According to r2SCAN meta-GGA, the (010) facet of CuMnVO$_4$ (space group Cmcm, orthorhombic) has a specific surface energy of 0.52 J m⁻².

According to r2SCAN meta-GGA, the (01$\bar{1}$5) facet of Li$_4$Sn$_3$S$_8$ (space group R$\bar{3}$m, rhombohedral) has a specific surface energy of 0.42 J m⁻².

At the r2SCAN+rVV10 level, the (01$\bar{1}$2) facet of BiInO$_2$ (space group R$\bar{3}$m, rhombohedral) shows a specific surface energy of 0.85 J m⁻².

According to r2SCAN meta-GGA, the (331) surface of Bi2Ti2O7 (space group Fd-3m) has a specific surface energy of 0.70 J m⁻².

According to r2SCAN meta-GGA, the (10$\bar{1}$2) facet of CaZnGe (space group P6$_3$/mmc, hexagonal) has a specific surface energy of 0.99 J m⁻².

According to r2SCAN meta-GGA, the (01$\bar{1}$5) facet of K$_3$MnCrO$_8$ (space group R3m, rhombohedral) (NM calculation) has a specific surface energy of 0.28 J m⁻².

According to RPBE, the (11$\bar{2}$2) facet of PtCd$_2$In (space group P6$_3$/mmc, hexagonal) has a specific surface energy of 0.56 J m⁻².

According to r2SCAN+rVV10, the (101) surface of CaCu (space group Pnma) has a specific surface energy of 0.83 J m⁻².